Calculated properties

ordered Cd0.2Mg0.8S0.8Se0.2 in I-4m2 (-1.5% biaxial strain in the (110) plane) was studied in DFT-PBEsol (remark: without LO-TO splitting), where its highest phonon wavenumber at q = 0 (without LO–TO splitting) equals 391 1/cm.